Formula & Symmetry & Case & Method & Remark & Result \\
\hline
Mg4LaAl3 & P4/mmm & -3% biaxial strain in the (100) plane & HSE06 & - & theoretical bandgap energy 0.00 eV \\
A15 Cr3Ir & - & - & SCAN & - & formation energy from the elements -0.16 eV/atom \\
thiourea (CH4N2S) & Pnma & at 2 GPa & r2SCAN+D3(BJ) & doubtful & orientationally averaged effective hole mass (harmonic average) 1.095 m_0 \\
Mg5OSe4 & Immm & - & PBEsol & - & theoretical minimum direct band gap 1.285 eV \\